Calculations on the reaction O-H* + Zr(NMe2)4 → O-Zr(NMe2)3* + HNMe2 (with further changes of bonds; Zr(NMe2)4 = tetrakis(dimethylamido)zirconium) on amorphous SiO2 film surface with an areal OH density of 4.1/nm² (10 Pa gas pressure, 1.45 nm² cell) with transition-state theory on r²SCAN+rVV10 (remark: this method missed its lab check on sticking probabilities; an upper limit; no saddle was found; one patch of a glass that a learned potential made; other bonds change too; the slab has a lower form) yield a log10 of the net rate per site in s⁻¹, ignoring competing reactions (150 °C) of 4.2, a log10 of the net rate per site in s⁻¹, ignoring competing reactions (250 °C) of 4.1, a log10 of the net rate per site in s⁻¹, ignoring competing reactions (350 °C) of 4.1 and a log10 of the net rate per site in s⁻¹, ignoring competing reactions (450 °C) of 4.1.